## Bi5Sb7 in Cm, #8
r²SCAN+rVV10 results
mean Bader charge (Bi): 0.23 e
mean Bader charge (Sb): -0.17 e

## Ba2AlV2F11 in P32, #145
r²SCAN+U results
bulk over shear modulus: 2.49
longitudinal sound speed: 4.41 km/s
transverse sound speed: 2.25 km/s
mean sound speed: 2.53 km/s
Debye temperature: 313 K
minimum lattice thermal conductivity: 0.86 W/(m K)

## V4W3Rh in Pmmm, #47
r²SCAN results
electrons per atom (filled shells, V 3d): 3.9
band centre from the Fermi level (filled shells, V 3d): -2.08 eV
electrons per atom (filled shells, W 5d): 5.1
band centre from the Fermi level (filled shells, W 5d): -2.49 eV
electrons per atom (filled shells, Rh 4d): 8.2
band centre from the Fermi level (filled shells, Rh 4d): -3.73 eV

## C23H45N3O3 in P1, #1
r²SCAN+rVV10 shifted to the HSE06 gap results
refractive index at long wavelengths: 1.60
electronic permittivity: 2.55
refractive index at 589 nm: 1.61
birefringence at long wavelengths: 0.081
birefringence at 589 nm: 0.088
Abbe number: 61